Simulation summary

gaseous TaCl4(NH2), name: amidotetrachlorotantalum by binary-encounter-Bethe (BEB) theory on Hartree-Fock orbitals with an ωB97M-V threshold (remark: not checked against measurements; Hartree-Fock's electronic state may differ from DFT's) → total electron-impact ionization cross section at 12 eV 0.140 Å², total electron-impact ionization cross section at 15 eV 1.66 Å², total electron-impact ionization cross section at 20 eV 6.03 Å², total electron-impact ionization cross section at 30 eV 12.0 Å², total electron-impact ionization cross section at 50 eV 16.8 Å², total electron-impact ionization cross section at 70 eV 17.9 Å²
O_i in a-In-Zn-O (In:Zn = 1:5), at a site where it rests at charge 0 as a peroxide ion, with O bonded to Zn at 1.96 Å, Zn at 2.01 Å, Zn at 2.17 Å, and O bonded to Zn at 2.05 Å, In at 2.20 Å by hybrid DFT (HSE06) (remark: a learned potential made the glass; not checked against measurements, and a related check on crystals missed; a single hole may be bound too weakly; one site in one model; a lower form of another sort isn't counted) → effective correlation energy U -0.90 eV
ZB GaN containing 12.5% strontium and 12.5% titanium (cation basis), fully relaxed, single Ga$_{36}$Sr$_6$Ti$_6$N$_{48}$ SQS by DFT-LDA (remark: not checked against measurements) → lattice constant a 4.586 Å
polar orthorhombic (Pca21) Hf$_{0.5}$Zr$_{0.5}$O$_2$ with Y on 3.12% of the cation sites and H on 1.56% of the anion sites, fully relaxed, single Zr$_{16}$Hf$_{15}$YO$_{63}$H SQS by DFT-LDA (remark: not checked against measurements) → Hill bulk modulus 229 GPa, Hill shear modulus 112 GPa
Pt(MeCp)Me3 adsorbed on Si(100)-(2×1), with one OH and one H on each dimer, and every OH on the same side of the row, coverage 0.85 per nm², intact by r²SCAN+rVV10 → net Bader charge on the adsorbate 0.02 e, vacuum level shift on adsorption -0.16 eV
H + Ne system (two neutral atoms in free space), b = 0 trajectory on the lowest electronic state found, as a function of relative translational energy by scalar-relativistic r²SCAN (remark: not checked against measurements) → distance of closest approach (at 1000 eV) 0.0886 Å
a single Ir adatom on Cu(110) under 3% of biaxial tension by transition-state theory on PBEsol with r²SCAN+rVV10's prefactor (remark: not checked against measurements; the adatom is metastable, as it's lower once it enters or rearranges the surface; the prefactor is assumed, and may be tenfold off) → rate per path of exchange with a surface atom (25 °C) 4.4e+06 s⁻¹, rate per path of exchange with a surface atom (100 °C) 6e+07 s⁻¹, rate per path of exchange with a surface atom (250 °C) 1.2e+09 s⁻¹, rate per path of exchange with a surface atom (400 °C) 6.2e+09 s⁻¹
the reaction COH* → OH* + C* on Al/Ni-terminated NiAl(110) by optB88-vdW//rev-vdW-DF2 (remark: not checked against measurements) → reaction energy (each species adsorbed separately) -1.01 eV
elementary step CH3NCC(CH2)O* → CH3NC* + CH2CO* on Ni-terminated δ-phase Ni2Si(100) (b < a < c setting) by harmonic transition-state theory on RPBE//rev-vdW-DF2 → log10 of the forward rate constant in s⁻¹ (200 °C) 9.9, log10 of the forward rate constant in s⁻¹ (300 °C) 10.8, log10 of the forward rate constant in s⁻¹ (400 °C) 11.4, log10 of the backward rate constant in s⁻¹ (300 °C, per site at unit coverages) 5.9
gas-phase dissociative ionization e⁻ + BMeEt → BMe + C2H5⁺ + 2 e⁻ by B2GP-PLYP-D3(BJ)//ωB97X-D3(BJ) (remark: not checked against measurements) → thermochemical threshold energy at 0 K 11.17 eV
gaseous Ti(C10H21N3)(C5H5)2 (C10H21N3 has SMILES CC(C)N=C([N-]C(C)C)[N-]C(C)C), from the crystal with space group P21/c, 4 formula units per primitive cell by rev-vdW-DF2 (remark: the crystal's bond lengths may be wrong, to judge by measurements) → dipole moment 3.34 D, mean Ti-N bond length 1.973 Å, mean Ti-C bond length 2.450 Å
H interstitial in amorphous In-Ga-Zn-O (In:Ga:Zn = 1:3:6) by HSE06 (relaxed in HSE06) (remark: a learned potential made the glass; not checked against measurements; the RPA puts such levels lower in energy; some of its traps are shallow in r2SCAN, and may ionise in a larger cell) → standard deviation over sites of the transition level (+1/-1) 0.21 eV, standard deviation over sites of the transition level (+1/-1, after any downhill hop at each charge) 0.21 eV
HfO2 (Pca21), Br migration by the interstitial mechanism, path: the lowest for long-range travel along one line, charge +1 by DFT (r2SCAN) (remark: a rival form or path lies close; not checked against measurements) → migration volume (positive if pressure raises the barrier) -1.7 Å³, slope of the migration barrier with tensile biaxial strain in the (001) plane 117 meV/%, slope of the migration barrier with tensile strain under uniaxial stress along [100] 61 meV/%
gaseous InMe3(NH3)⁺, doublet, cation of: amminetrimethylindium by ωB97X-D3(BJ) → zero-point energy 3.893 eV
AlN(0001) with 0.75 ML NH$_2$ + 0.25 ML NH$_3$ on the surface Al atoms, tricarbonyl(1,3-cyclohexadiene)ruthenium adsorbed, surface cell area 1.00 nm², p = 10 Pa by transition-state theory on ωB97M-V//r²SCAN+rVV10 (remark: not checked against measurements; the polar slab has an unscreened field) → log10 of the equilibrium fractional coverage by the intact molecule, ignoring reactions (250 °C) -8.0
amorphous Ga2O3, Ga atom (bonded to 4 O at 1.81 to 1.94 Å), defect-free, quenched sample 3 by r²SCAN with semicore states (remark: such values missed their lab check; a learned potential made the glass) → quadrupole coupling C_Q of ⁷¹Ga 23.9 MHz
amorphous InGaZnO4, Zn atom (bonded to 4 O at 1.96 to 2.06 Å), defect-free, quenched sample 6 by DFT (r2SCAN) (remark: such values missed their lab check; a learned potential made the glass) → quadrupole coupling C_Q of ⁶⁷Zn -14.6 MHz, field-gradient asymmetry η 0.42
beta-ZrF$_4$ (100), reaction Zr* + 4 F* + Al(CH3)3(g) → Zr vacancy + ZrF3(CH3)(g) + AlF(CH3)2(g) at a top Zr atom (originally bonded to 6 F), simulation cell with a 1.54 nm² cross-section parallel to the surface by r²SCAN+rVV10 (remark: this method missed its lab check on which materials etch) → overall reaction energy per atom removed 3.67 eV
gaseous Si(iPr)F2, name: difluoro(isopropyl)silicon by ωB97M-V without VV10//ωB97X-D3(BJ) → dipole moment 2.38 D
amorphous In-Ga-Zn-O (In:Ga:Zn = 2:1:1), O atom (bonded to 2 Ga and 2 Zn; 3.26 Å from the defect) at interstitial H (charge -1; as a hydroxyl; nearest metals Zn at 2.4 Å, Zn at 2.5 Å, In at 2.6 Å, In at 2.8 Å and In at 3.0 Å) by DFT (r2SCAN) (remark: not checked against measurements; a learned potential made the glass; metals trap two of the electrons, and in HSE06 such forms are almost never as stable as charge +1; without the cell's charged background, about 0.2 eV higher per unit of positive charge; with the core hole its sign may differ) → initial-state O 1s binding-energy shift (relative to its element's mean in the defect-free film) 0.29 eV, initial-state O 1s binding-energy shift (relative to the same atom without the defect) -0.17 eV
the asymmetric 40.5° grain boundary (5 -14 3)/(-5 -13 6) (Σ23) in fcc Rh by DFT (r2SCAN) → excess volume per area 0.36 Å, shortest Rh-Rh distance 2.33 Å
gaseous Si(OMe)3(acac), acac: acetylacetonato by PBE0-D3(BJ) → shortest Si-O distance (centre to ligand) 1.640 Å, longest Si-O distance (centre to ligand) 1.936 Å, intrinsic atomic orbital charge on the central Si 1.77 e, Bader charge on the central Si 3.28 e
2H-MoS$_2$ (P6$_3$/mmc), As$_\text{i}$ center by DD-RSH-CAM (remark: a lower state may be missing; this method missed its lab check) → transition level above valence band (+2/+1) 0.42 eV, transition level below conduction band (+2/+1) 1.05 eV, transition level above valence band (+1/-1) 0.54 eV, transition level below conduction band (+1/-1) 0.92 eV
In vacancy with 2 added H atoms near the amorphous HfO$_2$/amorphous In$_3$GaZn$_2$O$_8$ interface, a-In$_3$GaZn$_2$O$_8$ side of interface 1, d = 3.2 Å by HISS (remark: one site in one model; shallow levels aren't counted; the passivant doesn't stay bonded at the defect; includes a wider rearrangement of the stack) → stable charge with the Fermi level at the VBM of amorphous In3GaZn2O8 3 e, stable charge with the Fermi level at the CBM of amorphous In3GaZn2O8 -1 e
the reaction SiHCH3* → CH3* + SiH* on Si-terminated TiSi(210) (axes b < c < a) by rev-vdW-DF2 → C-Si distance in the transition state (breaking bond) 2.93 Å, magnitude of the transition state's imaginary frequency (rigid slab) 86 cm-1, net Bader charge on the adsorbate in the transition state -0.71 e, zero-point correction to the forward barrier -0.10 eV
fluorinated α-Al2O3(1-102), with 8.2 terminal F and 8.2 bridging F per nm², surface O atom (bonded to 4 Al; 2.4 Å below the surface's top heavy atom; one of 10 alike) by r²SCAN on r²SCAN+rVV10 geometries (remark: the surface is metastable, as it has a lower form) → Bader charge of O (ground state) -1.67 e, Bader charge of O (with the core hole, counting its charge) -0.95 e
gas-phase protolysis Rh(acac)3 + HCl → Rh(acac)2Cl + Hacac, Hacac: acetylacetone (enol), acac: acetylacetonate by transition-state theory with Eckart tunneling on PBE0-D3(BJ)//ωB97X-D3(BJ) (remark: the same calculation in ωB97M-V missed its lab check on rates) → log10 of the rate constant in cm³ molecule⁻¹ s⁻¹ (100 °C, high-pressure limit) -26.4, log10 of the rate constant in cm³ molecule⁻¹ s⁻¹ (200 °C, high-pressure limit) -23.6, log10 of the rate constant in cm³ molecule⁻¹ s⁻¹ (300 °C, high-pressure limit) -21.7, log10 of the rate constant in cm³ molecule⁻¹ s⁻¹ (400 °C, high-pressure limit) -20.4
gas-phase reaction SnEt2 → SnHEt + C2H4 by PBE0-D3(BJ) → magnitude of the transition state's imaginary frequency 721 cm-1, C-H distance in the transition state (breaking bond) 1.785 Å, Sn-C distance in the transition state (breaking bond) 2.384 Å, Sn-H distance in the transition state (forming bond) 1.834 Å
Nb5Pd4As4 (I4/m), r2SCAN structure by r²SCAN with spin–orbit coupling + Boltzmann transport with a constant mean free path (remark: not checked against measurements) → transverse orbital magnetoresistance Δρ/ρ (averaged over three axes, with field times mean free path at 100 T nm) 2.1 %, transverse orbital magnetoresistance Δρ/ρ (averaged over three axes, with field times mean free path at 1000 T nm) 63 %, longitudinal orbital magnetoresistance Δρ/ρ (averaged over three axes, with field times mean free path at 100 T nm) 0.83 %, longitudinal orbital magnetoresistance Δρ/ρ (averaged over three axes, with field times mean free path at 1000 T nm) 19 %
the reaction Mo(C2H4)Cl3* → MoCl3* + C2H4* on Mo(110) by harmonic transition-state theory on r²SCAN+rVV10//rev-vdW-DF2 (remark: the same calculation in rev-vdW-DF2 missed its lab check on barriers; further bonds break past the saddle) → log10 of the forward rate constant in s⁻¹ (200 °C) 6.9, log10 of the forward rate constant in s⁻¹ (300 °C) 8.0, log10 of the forward rate constant in s⁻¹ (400 °C) 8.7, log10 of the backward rate constant in s⁻¹ (300 °C, per site at unit coverages) 12.0
an adatom of K on free-standing monolayer InSe by hybrid DFT (HSE06) (remark: depends on the cell's size; not checked against measurements) → formation energy when neutral (from bcc K) -0.85 eV
reaction in which peracetic acid oxidizes the Si–Ge bond of the SiGe model cluster Si(GeH$_3$)$_2$(OH)–GeH$_3$ in water, 3 extra explicit H2O, [etchant] = 1 M, multistep oxidation pathway by ωB97M-V/SMD//B3LYP-D4 (remark: this method missed its lab check) → electronic energy of the reactant complex relative to the separated reactants -43.1 kJ/mol, electronic energy of the first transition state relative to the separated reactants (Si-O forms and 2 H transfers) 17.5 kJ/mol, electronic energy of the intermediate relative to the separated reactants (adduct) 9.6 kJ/mol, electronic energy of the second transition state relative to the separated reactants (Ge-O forms, Si-Ge breaks and O-O breaks) 23.4 kJ/mol, electronic energy of the product complex relative to the separated reactants -497.7 kJ/mol